[r2SCAN+rVV10] RbAl7O2N6 in Pnma: mass density = 3.56 g/cm^3, decomposition energy ΔEd (compound minus competing phases) = 61 meV/atom, E_coh per atom = 5.75 eV atom⁻¹
[r2SCAN+rVV10] Ac6PtI10 in P-1: mass density = 6.03 g/cm^3, decomposition energy ΔEd (compound minus competing phases) = 35 meV/atom, E_coh per atom = 4.13 eV atom⁻¹
[DFT-r2SCAN] tetragonal BaMgGe in P4/nmm: mass density = 4.51 g/cm^3, E_coh per atom = 3.19 eV atom⁻¹, N(EF) = 0.076 per eV per atom; vs lab value: density = 4.56 g/cm³ (anti-PbFCl type, from cell volume, X-ray)
[DFT-r2SCAN] trigonal U4Zr5C9 in P-31m: mass density = 9.89 g/cm^3, decomposition energy ΔEd (compound minus competing phases) = 9 meV/atom, E_coh per atom = 7.28 eV atom⁻¹, N(EF) = 0.51 per eV per atom
[DFT-r2SCAN] BaMg3ZnTe5 in P213: mass density = 4.42 g/cm^3, decomposition energy ΔEd (compound minus competing phases) = 64 meV/atom, E_coh per atom = 3.11 eV atom⁻¹
[r2SCAN+rVV10] monoclinic GdSb8(BF4)7F36 in Pm: mass density = 3.90 g/cm^3, decomposition energy ΔEd (compound minus competing phases) = 62 meV/atom, E_coh per atom = 4.28 eV atom⁻¹
[r2SCAN+rVV10] SrCa3Se4 in Pm-3m: mass density = 4.02 g/cm^3, decomposition energy ΔEd (compound minus competing phases) = 23 meV/atom, E_coh per atom = 4.75 eV atom⁻¹
[DFT-r2SCAN] rhombohedral GeWSiN4 in R3m: mass density = 7.29 g/cm^3, decomposition energy ΔEd (compound minus competing phases) = 10 meV/atom, E_coh per atom = 5.78 eV atom⁻¹